r²SCAN+D3(BJ)-ATM gives a neutral fluorine interstitial in F₆MoNa₂ [P3̄1m] (27-atom host supercell, chemical potentials taken from the elemental phases) (remark: doubtful: it includes the strain energy of another functional's geometry) an E_form of -2.29 eV.
In the lab, undoped CdS (wurtzite, P63mc) shows a band gap of 2.42 eV (at Γ). r²SCAN+D3(BJ) gives Lu substituting for Cd in wurtzite CdS [P63mc] (1 in 18) a calculated width of the largest electronic gap close to E_F of 1.759 eV and a calculated E_LUMO − E_HOMO of 0.000 eV.
PBEsol gives a substitutional phosphorus impurity at the indium site in monoclinic indium orthoniobate (1 out of 4) a substitutional energy of 1.52 eV.
As measured, TeO2 (P41212) has a formation enthalpy of -77.3 kcal/mol (298 K). OFR2 predicts that tellurium(IV) oxide (TeO₂) [Fdd2] (remark: doubtful: it includes the strain energy of another functional's geometry) has a formation energy of -0.99 eV/atom.
r²SCAN+rVV10 predicts that SiWZr [Pnma] has an average DOS within approximately ±0.4 eV of the Fermi level of 0.387 states/eV per atom.
HSE06 predicts that a neutral Rh-on-Ru antisite (next to 5 Rh and 7 Ru) in Ru4Rh3 [P63/m] (28-atom cell) has an average DOS within approximately ±0.4 eV of the Fermi level of 0.830 states/eV per atom.
LDA predicts that a substitutional gallium impurity at the aluminum site in ordered Zr₃In₀.₅Al₀.₅ [Pm3̄] (1 out of 4) has an average DOS within approximately ±0.4 eV of the Fermi level of 1.129 states/eV per atom.
r²SCAN gives a (11-20) film of ZnAlPS (about 13 Å thick (on the ordered crystal's own axes), with N for the outermost P) a calculated smallest direct gap of 2.232 eV.
r²SCAN+rVV10 predicts that ordered WS₀.₅Te₁.₅ [Pm] (remark: doubtful: it includes the strain energy of another functional's geometry) has a formation energy of -0.25 eV/atom.
r²SCAN predicts that a (101)-oriented CaLa₂Pd₂ surface [P4/mbm] (film thickness 12.7 Å) has an average DOS within approximately ±0.2 eV of the Fermi level of 0.881 states/eV per atom.
r²SCAN predicts that In₂MgO₆Sn [R3] has a volume of 12.0 Å3/atom.
HSE06 gives the (100) surface of Ba2CoB2O6 [C2/m] (4.2 Å film) (remark: not the ground state) a total magnetic moment per atom of 0.27 μB per atom.
LDA gives a (110)-oriented AgFeSc₂ surface [P4/mmm] (film thickness 4.4 Å) (remark: doubtful) an average DOS within approximately ±0.2 eV of the Fermi level of 1.511 states/eV per atom.
r²SCAN+SOC gives a neutral platinum vacancy (site 2 of 3) in AlGe₃La₂Pt₄ [P4̄m2] (30-atom supercell) (remark: doubtful: the cell may not be fully relaxed) an average DOS within approximately ±0.4 eV of the Fermi level of 0.516 states/eV per atom.
r²SCAN-L gives ordered Si₀.₅Ge₀.₂₅Sn₀.₂₅ [Ama2] a volume of 24.2 Å3/atom.
PBEsol predicts that a substitutional nickel impurity at the copper site (next to 4 Cr and 8 Pt) in CrCu₃Pt₄ [C2/m] (1 out of 12) has a lattice parameter a of 5.443 Å, a b of 5.444 Å, a cell length c of 7.693 Å, a mean distance between the dopant and its 12 nearest neighbours of 2.646 Å and a relative variation of the volume per atom of -0.335 %.